Simulation summary

bare Ir(111), surface Ir atom (bonded to 9 Ir, and to Cl of the adsorbate; 0.1 Å above the adsorbate-free surface's top heavy atom; one of 2 alike) beside intact adsorbed TiCl4, coverage 0.98 per nm² by r2SCAN+rVV10 => length of the shortest iridium–iridium bond 2.70 angstrom, largest bond length d(Ir–Ir) 2.78 angstrom, Ir(surface)-Cl(adsorbate) bond distance 2.41 angstrom